formula, system, theory, remark, "lowest resonant phonon-scattering frequency (sharp or broad, from the scattering phase shifts) [THz]"
Ge, "Au_i defect, net charge +1 e", HSE06 (partly with r²SCAN force constants) + T-matrix, "not checked against measurements; rough, as an atom is too loosely held to be harmonic", 0.83